Computed values

Formula & Symmetry & Functional & Result & observed \\
\hline
orthorhombic Eu2Pt6NiIn16 & Cmmm, No. 65 & PBE+U & lattice constant a 12.26 Å; lattice constant b 20.49 Å; lattice constant c 4.519 Å & - \\
fluorite-type Al2Cu & - & PBEsol & lattice constant a 5.729 Å; density 4.150 g/cm³; mean distance to the nearest neighbour 2.481 Å & Al2Cu (I4/mcm): density 4.35 g/cm³ \\